crystal	symmetry	theory	result
Sc2AuZn	Pmmn	DFT-r2SCAN	resistivity times mean free path along worst axis 73.5 ×10⁻¹⁶ Ω m²
antiperovskite Sr3SbN	Pm-3m	r²SCAN+rVV10 shifted to the HSE06 gap	refractive index at long wavelengths 2.77; electronic permittivity 7.68; refractive index at 589 nm 3.50; onset of direct absorption at 1 per μm 1.02 eV; calculated onset above band gap 0.07 eV; onset of direct absorption at 10 per μm 2.16 eV
LiLuOSe	P4/nmm	DFT-r2SCAN	mean Bader basin volume (Li) 3.4 Å³; mean Bader basin volume (Lu) 13.2 Å³; mean Bader basin volume (O) 12.2 Å³; mean Bader basin volume (Se) 36.0 Å³
cesium phosphide Cs₂P₃	Fmmm, #69	r²SCAN+rVV10	mean Bader basin volume (Cs) 39.6 Å³; mean Bader basin volume (P) 30.9 Å³
thallium yttrium cobalt chloride TlYCo₂Cl₈	R3̄, #148	r²SCAN+U+rVV10	sizes of spin moments (with spin-orbit coupling, Co) 2.55 μB
Mg-Rh-Cu compound Mg₃Rh₂Cu₃	Pmmm, #47	DFT-r2SCAN	volume 14.0 Å³ per atom
Nb-Ni-Pd compound NbNi₂Pd₃	Cmmm, #65	DFT-r2SCAN	energy of formation -0.20 eV per atom
scandium palladium germanide ScPd₇Ge₂	I4/mmm, #139	DFT-r2SCAN	states at the Fermi level 0.30 per eV per atom
Ca-Rh-In compound CaRh₂In₂	P4/mbm, #127	DFT-r2SCAN	colour CIELAB (L*) 74; colour CIELAB (a*) 1; colour CIELAB (b*) 5; colour CIELAB (C*) 5
AlMnTeO₆	C2/c, #15	r²SCAN+U shifted to the HSE06 gap	refractive index at 589 nm (at 24° from a) 2.24; refractive index at 589 nm (along b) 2.25; refractive index at 589 nm (at 23° from c) 2.33
TaW4Mo3	Pmmm	DFT-r2SCAN	energy of formation -0.05 eV per atom
Pt-Au-In compound PtAu₃In₂	C2/m, #12	DFT-r2SCAN	interband ε2 (0.5 eV) 134; interband ε2 (0.75 eV) 85; interband ε2 (1 eV) 48; interband ε2 (1.25 eV) 33; interband ε2 (1.5 eV) 22; interband ε2 (2 eV) 13